Computed values

clean (110) surface of molybdenum, N atom (in C4H12N2Ti; bonded to 2 C and Ti) of the adsorbed product of the step Ti(NMe2)3* → Ti(NMe2)2* + NMe2* (earlier: Ti(NMe2)4 dissociates at its bond to NMe2), coverage 0.89 per nm²
functional: r2SCAN ΔSCF on r2SCAN+rVV10 geometries
remark: not checked against measurements; the product may have lower forms
initial-state part of the N 1s shift (relative to N bonded to 2 C and Ti in gaseous Ti(NMe2)4, after adding the adsorbate-free surface's work function): 1.59 eV